Simulation summary

DFT-PBEsol predicts that Ba3Sr3As2PBr3 (Cm) (+1.2% biaxial strain in the (010) plane) (remark: doubtful) has a one-third of the trace of the high-frequency dielectric tensor of 6.007 and an orientationally averaged refractive index in the long-wavelength limit of 2.451.
AM05 gives SrGaSi (P-6m2) a theoretical VBM–CBM gap of 0.0 eV.